At the MACE-MPA-0 (machine-learned potential) level, VMnNi2 (I4/mmm) (remark: without LO-TO splitting) shows a maximum zone-center phonon frequency (no LO-TO splitting) of 271 cm⁻¹.
At the PET-MAD-S 1.6 (machine-learned potential) level, Cd₅Be₃Se₆Te₂ (R3m, No. 160) (remark: without LO-TO splitting) shows a maximum zone-center phonon frequency (no LO-TO splitting) of 551 cm⁻¹.
According to rev-vdW-DF2, Li2PdBr6 (R-3) (remark: without LO-TO splitting) has a maximum zone-center phonon frequency (no LO-TO splitting) of 274 cm⁻¹.
According to DFT-PBEsol, LiAgAl₂Se₄ (I4̄, No. 82) (remark: without LO-TO splitting) has a maximum zone-center phonon frequency (no LO-TO splitting) of 363 cm⁻¹.